Calculated properties

Compound, Symmetry, Method, Remark, Result
CuAgMg, P4/nmm, HSE06, doubtful: it includes the strain energy of another functional's geometry, energy of formation -0.1 eV per atom
BaSn2O3, C2/c, PBEsol, -, static permittivity 18